## LaScNi2Sn2 in P-3m1, (10-10) surface, 15.3 Å film
HSE03 results
vacuum work function: 4.60 eV

## Zr$_4$Hf$_2$Sc(10$\bar{1}$1) surface in #166, 8.2 Å film
r2SCAN+SOC results
vacuum work function: 3.70 eV

## SnGaAu$_3$(0 1 0) surface in #11, 4.2 Å film
WC results
vacuum work function: 4.42 eV

## NbTiHfN$_3$(11$\bar{2}$0) surface in #156, 6.2 Å film
GGA-PBEsol results
vacuum work function: 3.27 eV